DFT results

We ran r2SCAN on cubic zirconium monocarbide and found that its density of states within about 0.4 eV of the Fermi level is 0.143 states/eV per atom, its Drude plasma energy (mean over directions) is 3.218 eV and its resistivity times mean free path, ρλ (mean over directions) is 32.38 10⁻¹⁶ Ω m².